Task: estimate the MS1 result for TaPt3S4Se4 [P3m1].
Answer: N(E) within ~0.4 eV of EF 0.179 states/eV per atom

Task: estimate the LDA result for an antimony atom occupying a platinum lattice site in Pt2B [P63/mmc] (substituted fraction x = 1/16).
Answer: N(E) within ~0.4 eV of EF 0.388 states/eV per atom

Q: What does LDA give for neutral antisite molybdenum on the silicon sublattice (10-fold site) in Mo3Si4 [I4/mmm] (35-atom supercell)?
A: The N(E) within ~0.4 eV of EF is 0.334 states/eV per atom.

Task: estimate the r²SCAN+SOC result for a neutral Hf vacancy (site 3 of 3) in Hf3Zr2C3N2 [P1] (30-atom cell).
Answer: N(E) within ~0.4 eV of EF 0.151 states/eV per atom